formula, symmetry, theory, result
Ca4Pt, Cmce, r2SCAN+rVV10, Ca–Pt nearest-neighbor distance 2.79 Å
Sc2AgAl, No. 225, r²SCAN, Sc–Ag nearest-neighbor distance 2.96 Å; Sc–Al nearest-neighbor distance 2.96 Å
EuMgZnAs2, No. 156, r²SCAN, Zn–As nearest-neighbor distance 2.60 Å; Mg–As nearest-neighbor distance 2.61 Å; Eu–As nearest-neighbor distance 3.08 Å
Ti4Rh3Pd, Pmma, r²SCAN, Ti–Rh nearest-neighbor distance 2.64 Å; Ti–Pd nearest-neighbor distance 2.69 Å
ScNi2Au, No. 123, r²SCAN, Ni–Au nearest-neighbor distance 2.68 Å; Sc–Ni nearest-neighbor distance 2.68 Å
CsSrNp2O7, No. 12, r2SCAN+U, Np–O nearest-neighbor distance 1.86 Å; Sr–O nearest-neighbor distance 2.64 Å; Cs–O nearest-neighbor distance 3.11 Å
V3W3Sn2, R32, r²SCAN, V–W nearest-neighbor distance 2.51 Å; V–Sn nearest-neighbor distance 2.75 Å
Rb4Te2S5, Cm, r2SCAN+rVV10, Te–S nearest-neighbor distance 2.31 Å; Rb–S nearest-neighbor distance 3.23 Å
Sc2Mg3Zr3, Amm2, r²SCAN, Zr–Zr nearest-neighbor distance 3.03 Å; Mg–Mg nearest-neighbor distance 3.05 Å; Sc–Mg nearest-neighbor distance 3.15 Å; Sc–Zr nearest-neighbor distance 3.15 Å
CePrH2Cl4, No. 187, r2SCAN+rVV10, Ce–H nearest-neighbor distance 2.29 Å; Pr–H nearest-neighbor distance 2.29 Å; Ce–Cl nearest-neighbor distance 2.89 Å; Pr–Cl nearest-neighbor distance 2.90 Å
CsGaPu2Cl8, No. 10, r2SCAN+rVV10, Pu–Cl nearest-neighbor distance 2.84 Å; Ga–Cl nearest-neighbor distance 3.17 Å; Cs–Cl nearest-neighbor distance 3.29 Å
Dy3Co2Ge4, No. 12, r²SCAN, Co–Ge nearest-neighbor distance 2.34 Å; Dy–Co nearest-neighbor distance 2.88 Å; Dy–Ge nearest-neighbor distance 2.96 Å
Ag2HgMnCl6, No. 146, r2SCAN+U+rVV10, Hg–Cl nearest-neighbor distance 2.46 Å; Mn–Cl nearest-neighbor distance 2.46 Å; Ag–Cl nearest-neighbor distance 2.52 Å
ZrCu, No. 8, r²SCAN, Cu–Cu nearest-neighbor distance 2.55 Å; Zr–Cu nearest-neighbor distance 2.66 Å
KTe2O6, No. 12, r²SCAN, Te–O nearest-neighbor distance 1.81 Å; K–O nearest-neighbor distance 2.52 Å
CrMo2Se4S2, Pc, r2SCAN+rVV10, Cr–S nearest-neighbor distance 2.36 Å; Mo–Se nearest-neighbor distance 2.52 Å
ZrTaNi, Fmmm, r²SCAN, Ni–Ni nearest-neighbor distance 2.50 Å; Ta–Ni nearest-neighbor distance 2.66 Å; Zr–Ni nearest-neighbor distance 2.70 Å
Ca2Mg3Au2Al, No. 8, r²SCAN, Au–Al nearest-neighbor distance 2.69 Å; Mg–Au nearest-neighbor distance 2.72 Å; Ca–Au nearest-neighbor distance 2.98 Å
Sc3CoSb2, No. 62, r²SCAN, Co–Sb nearest-neighbor distance 2.55 Å; Sc–Co nearest-neighbor distance 2.61 Å; Sc–Sb nearest-neighbor distance 2.90 Å
RbBiBe2Cl8, No. 148, r2SCAN+rVV10, Be–Cl nearest-neighbor distance 1.93 Å; Bi–Cl nearest-neighbor distance 2.73 Å; Rb–Cl nearest-neighbor distance 3.53 Å
NpMoO4(OH)2, No. 2, r²SCAN, O–H nearest-neighbor distance 0.98 Å; Mo–O nearest-neighbor distance 1.86 Å; Np–O nearest-neighbor distance 2.16 Å
TlYCu2F8, I422, r2SCAN+U, Cu–F nearest-neighbor distance 1.89 Å; Y–F nearest-neighbor distance 2.28 Å; Tl–F nearest-neighbor distance 2.76 Å
HfZr2Ni2AuZn3, No. 38, r²SCAN, Ni–Zn nearest-neighbor distance 2.54 Å; Au–Zn nearest-neighbor distance 2.59 Å; Hf–Ni nearest-neighbor distance 2.71 Å; Zr–Ni nearest-neighbor distance 2.73 Å
Sc6IrCu5, No. 65, r²SCAN, Sc–Cu nearest-neighbor distance 2.78 Å; Sc–Ir nearest-neighbor distance 2.78 Å
TaSeCl, No. 11, r2SCAN+rVV10, Ta–Se nearest-neighbor distance 2.56 Å; Ta–Cl nearest-neighbor distance 2.57 Å
Mg5Ag, No. 123, r²SCAN, Mg–Ag nearest-neighbor distance 2.85 Å; Mg–Mg nearest-neighbor distance 3.10 Å
Cs2TlCuBr4, Cmcm, r2SCAN+rVV10, Cu–Br nearest-neighbor distance 2.45 Å; Tl–Cu nearest-neighbor distance 3.16 Å; Cs–Br nearest-neighbor distance 3.42 Å
Li7FeO5F, No. 1, r2SCAN+U, Fe–O nearest-neighbor distance 1.75 Å; Li–O nearest-neighbor distance 1.84 Å; Li–F nearest-neighbor distance 1.94 Å
Sr2ScGaTe5, No. 36, r2SCAN+rVV10, Ga–Te nearest-neighbor distance 2.56 Å; Sc–Te nearest-neighbor distance 2.86 Å; Sr–Te nearest-neighbor distance 3.30 Å
Rb2Ac2PaS6, No. 12, r2SCAN+rVV10, Pa–S nearest-neighbor distance 2.74 Å; Ac–S nearest-neighbor distance 2.97 Å; Rb–S nearest-neighbor distance 3.36 Å
Ag12Zn3Al, P4/mmm, r²SCAN, Ag–Ag nearest-neighbor distance 2.85 Å; Ag–Zn nearest-neighbor distance 2.85 Å; Ag–Al nearest-neighbor distance 2.86 Å
MgIn2Sn2, P4/mbm, r²SCAN, Sn–Sn nearest-neighbor distance 2.98 Å; Mg–Sn nearest-neighbor distance 3.00 Å; In–Sn nearest-neighbor distance 3.09 Å